| Crystal | Symmetry | Case | Functional | Result |
|---|---|---|---|---|
| K4I2O9 | P63/mmc | electrons | HSE06 with spin–orbit coupling | Seebeck coefficient S at T = 300 K and doping concentration 1e+18 cm⁻³ -442 uV/K; Seebeck coefficient S at T = 300 K and doping concentration 1e+19 cm⁻³ -248 uV/K; Seebeck coefficient S at T = 300 K and doping concentration 1e+20 cm⁻³ -86 uV/K; Seebeck coefficient S at T = 300 K and doping concentration 1e+21 cm⁻³ -19 uV/K |
| Ba$_{3}$Ag$_{2}$S$_{4}$ | C2/m | at 300 K | r2SCAN+rVV10 | intragrain lattice thermal conductivity along a for a grain size of 100 nm 0.74 W/m-K; lattice contribution to the thermal conductivity along b within one grain of size 100 nm 0.96 W/m-K; c-axis lattice thermal conductivity of a single 100 nm grain 0.83 W/m-K |
| MgZnGe$_{2}$O$_{6}$ | C2/c | at 600 K | r2SCAN | lattice contribution to the thermal conductivity parallel to a 2.7 W/m-K; lattice thermal conductivity along the b axis 2.4 W/m-K; lattice part of the thermal conductivity along c 3.4 W/m-K |
| Ca2Sb2O7 | Imma | holes | r2SCAN with spin–orbit coupling | Seebeck coefficient S at T = 900 K and doping concentration 1e+18 cm⁻³ 799 uV/K; Seebeck coefficient S at T = 900 K and doping concentration 1e+19 cm⁻³ 601 uV/K; Seebeck coefficient S at T = 900 K and doping concentration 1e+20 cm⁻³ 403 uV/K; Seebeck coefficient S at T = 900 K and doping concentration 1e+21 cm⁻³ 207 uV/K |